Task: estimate the EV93 result for Co₄Cu₅Ni (No. 10) (+0.8% uniaxial strain along [100]).
Answer: magnetization M 0.7 μB/atom

Task: estimate the optPBE-vdW result for Y₂MnAl₄Ge₂ (No. 139).
Answer: magnetization M 0.2 μB/atom

Task: estimate the r2SCAN meta-GGA result for CrRh₃ (No. 221) (+3.6% uniaxial strain along [111]).
Answer: magnetization M 0.4 μB/atom

Q: What does GGA-PBEsol give for FePt₂Pd₆ (No. 12) (+3% shear strain between [001] and [010])?
A: The magnetization M is 0.5 μB/atom.

Q: What does SCAN+rVV10 give for TiPt₃Se₆Te₂ (No. 156)?
A: The magnetization M is 0.0 μB/atom.

Task: estimate the GGA-PBEsol result for Nb₆Co₅Cu (No. 71).
Answer: magnetization M 0.7 μB/atom

Q: What does HSE06 hybrid DFT give for UPdSb (No. 194)?
A: The magnetization M is 0.9 μB/atom.

Task: estimate the HSE06 hybrid DFT result for MnCo₂Pd₉ (No. 123) (on the lattice of MnCo2Ni9).
Answer: magnetization M 1.0 μB/atom

Q: What does r2SCAN meta-GGA give for Zr₆FeIn₅ (No. 71)?
A: The magnetization M is 0.2 μB/atom.

Task: estimate the HSEsol result for Fe3Al (Fm-3m) (+1.5% uniaxial strain along [110]).
Answer: magnetization M 2.0 μB/atom
In the lab, unstrained Fe3Al (Fm-3m) shows a saturation moment per atom of 1.3 μB.

Task: estimate the GGA-PBEsol result for Sc₆Ru₄FeCo (No. 123) (+2% uniaxial strain along [100]).
Answer: magnetization M 0.1 μB/atom

Task: estimate the WC result for TaFe₆Cd (No. 123).
Answer: magnetization M 1.5 μB/atom

Task: estimate the r2SCAN meta-GGA result for CrGa₂As₂ (No. 72) (on the lattice of CrGa2Sb2).
Answer: magnetization M 0.6 μB/atom

Task: estimate the GGA-PBEsol result for Ru4CoNi3 (Imm2).
Answer: magnetization M 0.1 μB/atom

Task: estimate the GGA-PBEsol result for FeRhPd (No. 129).
Answer: magnetization M 1.0 μB/atom

Q: What does OFR2 give for CrFe3Se4 (P-43m) (remark: doubtful)?
A: The magnetization M is 1.0 μB/atom.

Q: What does HSEsol give for Cr₄SnS₈ (No. 216) (spins tetrahedral)?
A: The magnetization M is 0.0 μB/atom.

Task: estimate the TASK result for PuSe₂ (No. 129) (+0.5% biaxial strain in the (001) plane).
Answer: magnetization M 1.7 μB/atom

Q: What does r2SCAN meta-GGA give for Cs₂NaTiCl₆ (No. 225)?
A: The magnetization M is 0.1 μB/atom.

Task: estimate the r2SCAN meta-GGA result for Fe6Ga2N (P4/mmm) (+2.4% biaxial strain in the (001) plane, other dimensions held).
Answer: magnetization M 1.7 μB/atom

Q: What does r2SCAN meta-GGA give for Li₂CrF₄ (No. 12)?
A: The magnetization M is 0.0 μB/atom.

Q: What does GGA-PBEsol give for PtMn (No. 123)?
A: The magnetization M is 0.0 μB/atom.

Task: estimate the GGA-PBEsol result for Fe₂Co₅ (No. 166) (on the lattice of Ru2Co5).
Answer: magnetization M 1.9 μB/atom

Q: What does PBEsol+SOC give for Nb₄CrFeB₄ (No. 83)?
A: The magnetization M is 0.2 μB/atom.

Q: What does r2SCAN meta-GGA give for BaSrCrSnO₆ (No. 216) (+1.5% biaxial strain in the (001) plane)?
A: The magnetization M is 0.2 μB/atom.

Q: What does HISS give for Fe4IrPdGe2 (P-4m2)?
A: The magnetization M is 1.6 μB/atom.

Q: What does optB88-vdW give for ferberite (FeWO₄) (+2.25% biaxial strain in the (001) plane, other dimensions held)?
A: The magnetization M is 0.7 μB/atom.

Task: estimate the HSE06 hybrid DFT result for Ca4CuO5 (I4/m).
Answer: magnetization M 0.1 μB/atom

Task: estimate the GGA-PBEsol result for Ni₂AgCu₅ (No. 12) (+3% uniaxial strain along [001]).
Answer: magnetization M 0.0 μB/atom

Q: What does rVV10 give for BiI3-type FeCl₃ (remark: not the ground state)?
A: The magnetization M is 1.2 μB/atom.

Q: What does TM give for USiS (P4/nmm) (+0.8% biaxial strain in the (001) plane)?
A: The magnetization M is 0.6 μB/atom.

Task: estimate the DFT-LDA result for LaNiO2 (P4/mmm) (remark: doubtful).
Answer: magnetization M 0.0 μB/atom